DFT results

Crystal; Symmetry; Functional; Enthalpy of mixing ΔH_mix from the F-43m end members InSb and InBi [meV per atom]
In4BiSb3; P-43m; GAM; 6.413